Within HSE06, RbMgCuTe2 (I-4m2) (+2% uniaxial strain along [110]) is found to have an average electron effective mass of 0.19 m_0.